Simulation summary

Calculations on Ba2PbF6 (Immm) (+1.6% biaxial strain in the (010) plane, other dimensions held) with optB88-vdW (remark: without LO-TO splitting) yield a highest zone-center phonon frequency of 312 cm-1. With PET-OMat-S (machine-learned potential), we obtain for Ca3Sn2PbTe6 (C2/m) a transverse speed of sound in a polycrystal of 1.971 km/s and an elastic Debye temperature of 202.8 K.